Task: estimate the r²SCAN+rVV10 result for CrSbS4 [C2/m].
Answer: average Bader charge of Cr 1.42 e, average Bader charge of Sb 1.71 e and average Bader charge of S -0.78 e

Task: estimate the r²SCAN result for monoclinic V₂Pd₈Sb (vanadium palladium antimonide) [C2/m].
Answer: V 3d orbital occupancy per atom 3.7, barycentre of the filled part of the V 3d band referenced to the Fermi energy -1.82 eV, Pd 4d orbital occupancy per atom 9.3, barycentre of the filled part of the Pd 4d band referenced to the Fermi energy -3.11 eV, Sb 5s orbital occupancy per atom 1.6 and barycentre of the filled part of the Sb 5s band referenced to the Fermi energy -10.10 eV

Task: estimate the r²SCAN result for cubic intermetallic La₂ZnAl [Fm3̄m].
Answer: La 5d orbital occupancy per atom 2.4, barycentre of the filled part of the La 5d band referenced to the Fermi energy -1.64 eV, La 4f orbital occupancy per atom 0.1, barycentre of the filled part of the La 4f band referenced to the Fermi energy -0.88 eV, Zn 3d orbital occupancy per atom 10 and barycentre of the filled part of the Zn 3d band referenced to the Fermi energy -7.18 eV

Q: What does r²SCAN+rVV10 give for orthorhombic LaYTe₆ (lanthanum yttrium telluride) [Amm2]?
A: The elastic constant C44 is 15.5 GPa, the elastic constant C55 is 14.9 GPa and the elastic constant C66 is 53.1 GPa.

Q: What does HSE06 give for layered RhLiO₂ [R3̄m]?
A: The calculated band gap Eg is 3.36 eV.

Q: What does r²SCAN+rVV10 give for tetragonal Rb₂CuBr₄ (rubidium copper bromide) [P4/mmm]?
A: The energy above the convex hull is 25 meV/atom, the energy of cohesion is 2.98 eV atom⁻¹ and the ρ_calc is 3.65 g/cm3.

Task: estimate the r²SCAN+rVV10 result for CuAsTe2 [Pnma].
Answer: linear pressure coefficient of Eg 55.1 meV/GPa, calculated band-gap deformation potential dE_g/d ln V -2.12 eV, calculated direct-gap volume deformation potential aV -2.05 eV and bulk modulus of elasticity 38.4 GPa

Task: estimate the r²SCAN result for rhombohedral Li₇USe₆ (lithium uranium selenide) [R3].
Answer: shortest Li–Se bond length 2.52 angstrom and shortest U–Se bond length 2.75 angstrom